Calculated properties

With r²SCAN+rVV10, we obtain for ZrO2 with the monoclinic P21/c structure and 6.25% cationic substitution by Ce (lattice-matched to the polar phase's (001) plane under +1% biaxial strain, own minimum-energy orientation, cation disorder from a single Zr30Ce2O64 SQS) an effective coordination number of Ce of 6.7, an average first-shell bond length of Ce of 2.261 Å, an effective coordination number of Zr of 6.8, an average first-shell bond length of Zr of 2.153 Å, an effective coordination number of O of 3.4 and an average first-shell bond length of O of 2.158 Å. With r²SCAN on r²SCAN+rVV10 geometries, we obtain for an isolated slab with 6 metal-atom layers built from bulk P21/c ZrO2 in the (010) orientation (1x2 slab supercell without adsorbates) (remark: not checked against measurements) a specific surface energy (mean of both faces) of 1.39 J/m^2, a ΔE_tot w.r.t. the bulk P21/c phase of 386.7 meV per cation and an unsigned vacuum potential jump ΔV_vac between opposite faces of 0.00 eV. With r²SCAN+rVV10, we obtain for a ferroelectric o-phase (Pca21) ZrO2 (111) layer between two grounded Ru (0001) contacts (thickness 6 cation layers, hcp-Ru strained to the film's in-plane lattice, single domain, abrupt interfaces, cubic fluorite as the polarization reference) (remark: not checked against measurements) an out-of-plane polarization at the film center normalized to the bulk value of 112 %. With harmonic transition-state theory on r²SCAN+rVV10//rev-vdW-DF2, we obtain for the reaction Mo(C6H6)2* + O* → Mo(C6H6)* + cyclo[CH(O)CHCHCHCHCH]* on Mo(110) precovered with 9.1 O per nm² (1.75 nm² surface supercell) (remark: the same calculation in rev-vdW-DF2 missed its lab check on clean surfaces' barriers; the barrier may be far too high, as the path may not begin at the reactant's lowest pose; a lower path, on which other bonds change too, may exist; DFT didn't follow the whole path; may be too fast, as any rise to the separated fragments isn't counted) a log10 of the forward reaction rate per site in s⁻¹ at unit coverages and 200 °C of -5.4, a log10 of the forward reaction rate per site in s⁻¹ at unit coverages and 300 °C of -2.3 and a log10 of the forward reaction rate per site in s⁻¹ at unit coverages and 400 °C of 0.0. Calculations on bulk SiGe (F-43m) in which 1.56% of the silicon sites are occupied by gallium (impurity density 3.7×10²⁰ cm⁻³) (ordered-alloy model without spin-orbit coupling, periodic arrangement of neutral dopant atoms, undoped bulk r2SCAN cell dimensions) with TASK on r²SCAN geometries (remark: not checked against measurements) yield a number of valence-band holes per acceptor of 1. Calculations on the reaction IrCp(CO)2(g) + 10 HCOOH(g) → Ir(s) + 17 CO(g) + 15/2 H2(g) + 5 H2O(g) with ωB97M-V with measured sublimation enthalpies (remark: this method missed its lab check) yield a reaction enthalpy ΔH at T = 298 K of 9.65 eV. With a mean-field microkinetic model on optB88-vdW//rev-vdW-DF2 (worse than guessing on published processes), we obtain for thermal ALD of CoSi on Co/Si-terminated CoSi(100) from Co(Me-amd)2, then SiCl4, then H2 (doses: 10 Pa for 2 s then 100 Pa for 10 s then 100 Pa for 10 s, with 5 s purges, Me-amd: N,N'-dimethylacetamidinate) (remark: this model missed its lab check; growth from the precursor alone may be false; the precursor already loosens a ligand as it lands; the model has no sink for the precursor's carbon, so any that stays limits growth; unlimited, CVD-like growth from an endless supply of gas, off the film's composition, with solid C favoured) a net growth per cycle (GPC) of Co at 100 °C of 23 atoms/nm², a net growth per cycle (GPC) of Si at 100 °C of 0.011 atoms/nm², a net growth per cycle (GPC) of Co at 200 °C of 4700 atoms/nm², a net growth per cycle (GPC) of Si at 200 °C of 0.36 atoms/nm², a net growth per cycle (GPC) of Co at 300 °C of 5900 atoms/nm² and a net growth per cycle (GPC) of Si at 300 °C of 1.8 atoms/nm². Calculations on the gas-phase dissociation tBuCOOH → (CH3)3CCO + OH (parent molecule: pivalic acid) with r²SCAN-D4//ωB97X-D3(BJ) (remark: not checked against measurements) yield a 0 K bond dissociation energy of 4.48 eV. Calculations on S_Se in 2H-MoSe2 (best-case growth conditions for incorporation, μ_S = -0.36 eV and μ_Se = 0 eV with the elemental standard states as zero) with r²SCAN+rVV10 with HSE06 band edges (remark: not checked against measurements) yield a ΔEf(q = 0) with the Fermi energy at the VBM of 0.01 eV and a formation energy with the Fermi level at midgap of 0.01 eV. With r²SCAN+rVV10, we obtain for the reaction H2 → H* + H* on O-precovered W(110) (θ = 0.5 ML, threefold hollows, 2×1 structure) (1.13 nm² surface unit cell) (remark: the saddle may be that of another motion) a transition-state distance of the cleaved H-H bond of 0.76 Å, a lower limit on the imaginary-mode wavenumber at the TS of 272 cm^-1 and a zero-point energy correction to the transition-state energy relative to the separated reactants of 0.06 eV. Calculations on the reaction In* + 3 HCl(g) + 2 THF(g) → In vacancy holding 3 H + InCl3(THF)2(g) at a top In atom (originally bonded to 5 O) on (111)-oriented bixbyite In2O3 with a clean surface (surface unit cell of 1.78 nm²) with HSE06-D3(BJ)//r²SCAN+rVV10 (remark: not checked against measurements) yield an overall ΔE per removed atom of -3.26 eV. With rev-vdW-DF2, we obtain for atomic C on the Si-terminated IrSi(011) surface (axes b < a < c, 1.3 C atoms/nm², most stable site) a C vibrational frequency (lowest of three modes, frozen lattice) of 294 cm^-1, a median of the three carbon vibration frequencies in the rigid-lattice approximation of 498 cm^-1 and a highest of the three C normal-mode frequencies in a rigid host of 769 cm^-1. Calculations on gaseous GaH2(OMe)⁻ (doublet, anion of: dihydrido(methoxo)gallium) with ωB97X-D3(BJ) yield a ZPE correction of 1.430 eV, a lowest harmonic vibrational frequency of 100 cm^-1 and a highest harmonic frequency of 2971 cm^-1. Calculations on Na_i in hexagonal La2O3 in P-3m1, no. 164 (minimum-energy geometry along the jump path) with HSE06 (remark: not checked against measurements) yield a lowest principal value of the elastic dipole tensor for q = +1, EF = E_VBM (positive = expansive) of 4.2 eV, an intermediate principal value of the elastic dipole tensor (positive = expansive) for charge state +1, Fermi level at the VBM of 4.2 eV and a highest principal component of the elastic dipole tensor, P_max (charge state +1, Fermi level at the valence band maximum, positive for expansion of the host) of 5.5 eV. Calculations on the reaction NH3(g) → NH2* + H* (dissociative adsorption; NH2 goes to the Ga atom and H to the N atom) at two bonded surface atoms (bare Ga and bare N) on unpassivated clean Al0.25Ga0.75N(10-10) surface (surface cell area 1.29 nm²) with transition-state theory on rev-vdW-DF2//r²SCAN+rVV10 (remark: r2SCAN+rVV10 missed its lab check on barriers; one random arrangement of the alloy; the adsorbed state is at another site) yield a log k (base 10, s⁻¹) referenced to the adsorbed state, T = 700 °C of 7.8, a log k (base 10, s⁻¹) referenced to the adsorbed state, T = 900 °C of 8.8 and a log k (base 10, s⁻¹) referenced to the adsorbed state, T = 1100 °C of 9.5. With CCSD(T)//ωB97X-D3(BJ), we obtain for the gas-phase ion-pair formation e⁻ + EtCOOH → C2H5⁺ + HOCO⁻ + e⁻ (parent molecule: propionic acid) (remark: not checked against measurements) a thermochemical threshold Eth(0 K) of 10.60 eV. With r2SCAN, we obtain for a Ga atom (with a share of the trapped electrons; neighbours O at 1.84, 2.00 and 2.08 Å; nearest metal Zn at 2.75 Å; 1.44 Å from the defect) at an O vacancy (charge 0; the missing O was bonded to 1 Ga and 2 Zn; nearest metals Ga at 1.4 Å, Zn at 1.6 Å, Zn at 2.4 Å, Zn at 3.2 Å and In at 3.5 Å) in amorphous InGaZnO4 of low density (5.24 g/cm³) (remark: not checked against measurements; a learned potential made the glass; with the core hole its sign may differ) an initial-state Ga 1s binding energy relative to the average for gallium in the defect-free film of 0.29 eV and a change in the atom's initial-state Ga 1s binding energy on introducing the defect of 0.10 eV. Calculations on the reaction P=O + NH3 → P(NH2)-OH of one molecule with one P=O bond in phosphosilicate glass (PSG) with P:Si = 1:8 (Si32P4O74 model) (at one 1.45 Å bond picked as typical, with the attacked P bonded to 4 O, and the double bond's O to 1 P, in the product) with r²SCAN+rVV10 (remark: the glass is a bond-switching model; other bonds change too) yield a distance from the attacked P to the double bond's O of 1.60 Å, a r(P_attacked–N_molecule) of 1.83 Å, a N–H distance (N from the molecule, H the transferred atom) of 3.32 Å and a distance from the double bond's O to the transferred H of 0.97 Å. Calculations on an isolated slab with 6 metal-atom layers built from bulk P21/c HfO2 in the (010) orientation (εxx = εyy = -1.5%, clean slab) with HSE06 on r²SCAN+rVV10 geometries (remark: not checked against measurements) yield a specific surface energy (mean of both faces, relative to the equally strained crystal) of 1.39 J/m^2, a ΔE vs. unstrained bulk m-phase (P21/c) of 390.5 meV per cation, an E_bulk(parent crystal, same strain) − E_bulk(monoclinic P21/c, unstrained) of 21.8 meV per cation and an unsigned vacuum potential jump ΔV_vac between opposite faces of 0.00 eV. Calculations on the formation of the SiF2Cl⁺/H⁻ ion pair in electron collisions with free SiHF2Cl molecules with r²SCAN-D4//ωB97X-D3(BJ) (remark: not checked against measurements) yield a thermochemical threshold Eth(0 K) of 11.93 eV. With rev-vdW-DF2, we obtain for adsorbed CH3CH(CH3)NCCH2 on Si-terminated CoSi2(111) (remark: this method missed its lab check on binding energies) a Gibbs adsorption energy within the harmonic approximation at 200 °C and 10 Pa of -0.92 eV, a Gibbs adsorption energy within the harmonic approximation at 300 °C and 10 Pa of -0.62 eV and a Gibbs adsorption energy within the harmonic approximation at 400 °C and 10 Pa of -0.31 eV. With PBEsol (partly with r²SCAN force constants) + T-matrix and Boltzmann transport, we obtain for Mo on B's site in cubic BAs in F-43m (charge -1, no free-carrier scattering, 1e20 defects/cm³, 300 K, relaxation-time approximation) (remark: the same calculation in r2SCAN missed its lab check on dopants that give free carriers; from a small supercell, whose images affect the defect strongly) a frequency below which phonons carry 50% of the heat of 3.5 THz and a mean free path below which phonons carry 50% of the heat of 180 nm. Calculations on the formation of the WO2⁺/F⁻ ion pair in electron collisions with free WO2F molecules with B2GP-PLYP-D3(BJ)//ωB97X-D3(BJ) (remark: not checked against measurements) yield a thermochemical threshold Eth(0 K) of 11.46 eV. With vdW-DF2, we obtain for SiH4 adsorbed on bare Rh(111) (coverage 1.01 per nm², reacted: split into SiH (on Rh) and 3 × H (on Rh), 3 Si-H bonds opened) a shortest Si-Rh bond length between adsorbate and surface of 2.33 Å.